DFT results

Zr2InRbO6 [I-42m]
functional: LDA
ΔEf: -2.9 eV/atom